Calculated properties

compound & space group & theory & B$_0$ [GPa] \\
\hline
BaSn$_2$ & P$\bar{3}$m1 & r²SCAN & 37 \\